compound; system; method; remark; atom-projected weight of O at the conduction band edge EC [%]; exchange splitting of the conduction band minimum (minority minus majority spin) [eV]
InAlP2 (P-4m2) with 1.56% of the P sites occupied by O (3.4×10²⁰ cm⁻³); ordered-alloy model without spin-orbit coupling, periodic arrangement of neutral dopant atoms, undoped bulk r2SCAN cell dimensions; TASK on r2SCAN geometries; not checked against measurements; 0.2; 0.012